InGaZnO4 (amorphous, low density, 5.53 g/cm³), H atom (neighbours Ga at 1.67 Å (which has 3 O), Zn at 1.77 Å (3 O); nearest O at 2.67 and 2.73 Å) at an O vacancy holding one H (charge +1; as H on metal; the missing O was bonded to 2 In, 1 Ga and 1 Zn; nearest metals Ga at 1.7 Å, Zn at 2.0 Å, In at 2.6 Å, In at 2.9 Å and Ga at 3.2 Å) | r2SCAN (remark: such values missed their lab check, which had only other elements; a learned potential made the glass) | ²H NMR quadrupolar coupling parameter C_Q: 0.075 MHz | quadrupolar asymmetry parameter ηQ: 0.07